DFT results

| Crystal | Symmetry | Case | Functional | Remark | Result | experimental value |
|---|---|---|---|---|---|---|
| L10 TiGa | P4/mmm | - | r2SCAN meta-GGA | - | density of electronic states g(E) within roughly 0.2 eV on either side of the Fermi level 0.621 states/eV per atom; avg. Fermi velocity v<sub>F</sub> 4.727 10⁵ m/s | - |
| ordered VS<sub>1.5</sub>Te<sub>0.5</sub> | P3m1 | - | optB88-vdW | - | density of electronic states g(E) within roughly 0.2 eV on either side of the Fermi level 0.676 states/eV per atom; spin polarization ratio near the Fermi energy -34.22 %; largest local magnetic moment (spin contribution) 0.661 μ_B | - |
| WC-type tungsten mononitride | - | under uniaxial strain of +3.6% in the [1-100] direction | r2SCAN meta-GGA | - | density of electronic states g(E) within roughly 0.2 eV on either side of the Fermi level 0.506 states/eV per atom; avg. Fermi velocity v<sub>F</sub> 7.035 10⁵ m/s; tension-positive uniaxial stress 17.79 GPa | - |
| BaFe<sub>2</sub>P<sub>2</sub>I<sub>2</sub> | Immm | - | DFT-LDA | doubtful | density of electronic states g(E) within roughly 0.2 eV on either side of the Fermi level 0.441 states/eV per atom; spin polarization ratio near the Fermi energy -8.81 % | - |
| NbMoS2Se2 | P3m1 | - | r2SCAN meta-GGA | - | density of electronic states g(E) within roughly 0.2 eV on either side of the Fermi level 0.451 states/eV per atom | - |
| Nb<sub>4</sub>C<sub>3</sub>N | Pm-3m | fixed V<sub>4</sub>C<sub>3</sub>N cell | GGA-PBEsol | - | density of electronic states g(E) within roughly 0.2 eV on either side of the Fermi level 0.283 states/eV per atom | - |
| Cr2Te3 | R-3 | +2.4% uniaxial strain along [0001] | GGA-PBEsol | doubtful | density of electronic states g(E) within roughly 0.2 eV on either side of the Fermi level 0.302 states/eV per atom; spin polarization ratio near the Fermi energy 44.71 % | - |
| Au3Ag2Sn | C2/m | +2.4% biaxial strain in the (001) plane, other dimensions held | GGA-PBEsol | - | density of electronic states g(E) within roughly 0.2 eV on either side of the Fermi level 0.262 states/eV per atom; average of the two in-plane principal stresses (tension taken as positive) 5.855 GPa | - |
| AuAl | Pm-3m | - | r²SCAN+D3(BJ) | - | density of electronic states g(E) within roughly 0.2 eV on either side of the Fermi level 0.299 states/eV per atom; avg. Fermi velocity v<sub>F</sub> 11.73 10⁵ m/s; energy difference ΔE with respect to the Cmmm phase 19.43 meV atom⁻¹ | - |
| millerite-type nickel selenide | - | - | r2SCAN meta-GGA | - | density of electronic states g(E) within roughly 0.2 eV on either side of the Fermi level 0.511 states/eV per atom | - |
| ordered Zr<sub>0.5</sub>Ti<sub>0.5</sub>N | P4/mmm | - | optB88-vdW | - | density of electronic states g(E) within roughly 0.2 eV on either side of the Fermi level 0.438 states/eV per atom; avg. Fermi velocity v<sub>F</sub> 6.944 10⁵ m/s; G<sub>VRH</sub> 162.6 GPa; E<sub>Hill</sub> 402.7 GPa; c<sub>11</sub> 463.0 GPa; c<sub>12</sub> 189.1 GPa | - |
| ZrRuSi | P-62m | - | WC | - | density of electronic states g(E) within roughly 0.2 eV on either side of the Fermi level 0.441 states/eV per atom | - |
| BaAl4 | I4/mmm | +1.5% biaxial strain in the (001) plane | DFT-LDA | - | density of electronic states g(E) within roughly 0.2 eV on either side of the Fermi level 0.299 states/eV per atom; energy difference ΔE with respect to the unstrained lattice 3.106 meV atom⁻¹; average of the two in-plane principal stresses (tension taken as positive) 1.416 GPa | - |
| CaZnGeBi<sub>2</sub> | P-6m2 | - | rev-vdW-DF2 | - | density of electronic states g(E) within roughly 0.2 eV on either side of the Fermi level 0.419 states/eV per atom | - |
| ZnGaAl | R-3m | - | GGA-PBEsol | - | density of electronic states g(E) within roughly 0.2 eV on either side of the Fermi level 0.330 states/eV per atom | - |
| TaWN<sub>2</sub> | P3m1 | under uniaxial strain of +1% in the [0001] direction | WC | - | density of electronic states g(E) within roughly 0.2 eV on either side of the Fermi level 0.785 states/eV per atom; avg. Fermi velocity v<sub>F</sub> 2.631 10⁵ m/s | - |
| WNbSe<sub>4</sub> | P-6m2 | - | DFT-LDA | - | density of electronic states g(E) within roughly 0.2 eV on either side of the Fermi level 0.468 states/eV per atom | - |
| HfTiN2 | P-6m2 | - | GGA-PBEsol | - | density of electronic states g(E) within roughly 0.2 eV on either side of the Fermi level 0.256 states/eV per atom | - |
| AuCdSb<sub>3</sub> | I4mm | - | rVV10 | doubtful | density of electronic states g(E) within roughly 0.2 eV on either side of the Fermi level 0.509 states/eV per atom | - |
| A15 Nb<sub>3</sub>Ga | Pm-3n | under uniaxial strain of +1.5% in the [001] direction | GGA-PBE | - | density of electronic states g(E) within roughly 0.2 eV on either side of the Fermi level 1.524 states/eV per atom; energy difference ΔE with respect to the unstrained lattice 1.621 meV atom⁻¹; tension-positive uniaxial stress 2.320 GPa | - |
| Te | Pm-3m | -3% uniaxial strain along [110], other dimensions held | rSCAN | - | density of electronic states g(E) within roughly 0.2 eV on either side of the Fermi level 0.536 states/eV per atom; avg. Fermi velocity v<sub>F</sub> 15.89 10⁵ m/s; tension-positive uniaxial stress -2.221 GPa | - |
| Pd | Fm-3m | - | r2SCAN meta-GGA | - | density of electronic states g(E) within roughly 0.2 eV on either side of the Fermi level 2.080 states/eV per atom; avg. Fermi velocity v<sub>F</sub> 2.858 10⁵ m/s; G<sub>VRH</sub> 41.65 GPa; E<sub>Hill</sub> 116.2 GPa; c<sub>11</sub> 213.3 GPa; c<sub>12</sub> 169.6 GPa | shear modulus 44.1 GPa (polycrystal, 293 K), Young's modulus 121 GPa, C11 224 GPa (fcc), C12 176.1 GPa (fcc, 0 K) |
| BaZn<sub>2</sub>Ga<sub>2</sub> | P4/nmm | - | GGA-PBE | - | density of electronic states g(E) within roughly 0.2 eV on either side of the Fermi level 0.475 states/eV per atom | - |
| InGaSbAs<sub>3</sub> | P3m1 | fixed InGaAlAs<sub>3</sub> cell | GGA-PBE | - | density of electronic states g(E) within roughly 0.2 eV on either side of the Fermi level 0.477 states/eV per atom | - |